[rev-vdW-DF2] Ca4Sr2TeSe4S [C2, No. 5] (remark: doubtful: it includes the strain energy of another functional's geometry): energy of mixing from Sr2Ca4TeSe5 and Sr2Ca4TeS5 in the C2 structure = 2.073 meV/atom
[r²SCAN+D3(BJ)] Ca4Sr2TeSe2S3 [C2, No. 5] (remark: doubtful: it includes the strain energy of another functional's geometry): energy of mixing from Sr2Ca4TeSe5 and Sr2Ca4TeS5 in the C2 structure = 5.663 meV/atom